{"compound": "Si (elemental silicon)", "system": "(001)-oriented surface, 4.1 Å slab, dangling bonds saturated with H", "method": "DFT-PBE", "surface formation energy with respect to the bulk and H₂ molecules [J/m^2]": 0.462}
{"compound": "SnSi3", "space_group": "P-3m1", "system": "(10-10) surface, 10.5 Å film, hydrogen-capped", "method": "MACE-MPA-0 (machine-learned potential)", "surface formation energy with respect to the bulk and H₂ molecules [J/m^2]": 0.041}
{"compound": "ordered Sn₀.₅Ge₀.₅", "space_group": "#186", "system": "(112̄0)-oriented surface, 4.3 Å slab, dangling bonds saturated with H", "method": "PBE+D3(BJ)", "remark": "doubtful: it includes the strain energy of another functional's geometry", "surface formation energy with respect to the bulk and H₂ molecules [J/m^2]": 0.533}
{"compound": "SnSi2", "space_group": "P3m1", "system": "(11-20) surface, 8.3 Å film, hydrogen-capped", "method": "DFT-PBE", "surface formation energy with respect to the bulk and H₂ molecules [J/m^2]": 0.129}
{"compound": "Ge2Si", "space_group": "I-4m2", "system": "(100) surface, 4.0 Å film, hydrogen-capped", "method": "PET-MAD-S 1.6 (machine-learned potential)", "surface formation energy with respect to the bulk and H₂ molecules [J/m^2]": 0.349}
{"compound": "Ge (germanium)", "space_group": "#96", "system": "(001)-oriented surface, 8.9 Å slab, dangling bonds saturated with H", "method": "PET-OMat-S (machine-learned potential)", "surface formation energy with respect to the bulk and H₂ molecules [J/m^2]": 0.368}
{"compound": "3C-SiC", "space_group": "F-43m", "system": "(110) surface, 9.2 Å film, hydrogen-capped", "method": "DFT-r2SCAN", "surface formation energy with respect to the bulk and H₂ molecules [J/m^2]": -0.066}
{"compound": "ordered Sn₀.₂₅Si₀.₂₅Ge₀.₅", "space_group": "#160", "system": "(112̄0)-oriented surface, 4.1 Å slab, dangling bonds saturated with H", "method": "PET-MAD-S 1.6 (machine-learned potential)", "surface formation energy with respect to the bulk and H₂ molecules [J/m^2]": 0.346}
{"compound": "ordered Si₀.₅Ge₀.₅", "space_group": "#45", "system": "(100)-oriented surface, 13.5 Å slab, dangling bonds saturated with H", "method": "rev-vdW-DF2", "remark": "doubtful: it includes the strain energy of another functional's geometry", "surface formation energy with respect to the bulk and H₂ molecules [J/m^2]": 0.379}
{"compound": "ordered Si₀.₅Sn₀.₅", "space_group": "#187", "system": "(0001)-oriented surface, 7.0 Å slab, dangling bonds saturated with H", "method": "PET-OMAD-S (machine-learned potential)", "surface formation energy with respect to the bulk and H₂ molecules [J/m^2]": 0.419}
{"compound": "cubic diamond (carbon)", "system": "(111)-oriented surface, 4.1 Å slab, dangling bonds saturated with H", "method": "DFT-PBE", "surface formation energy with respect to the bulk and H₂ molecules [J/m^2]": -1.046}
{"compound": "ordered Ge₀.₂₅Si₀.₇₅", "space_group": "#10", "system": "(100)-oriented surface, 12.8 Å slab, dangling bonds saturated with H", "method": "PET-OMAD-S (machine-learned potential)", "surface formation energy with respect to the bulk and H₂ molecules [J/m^2]": 0.183}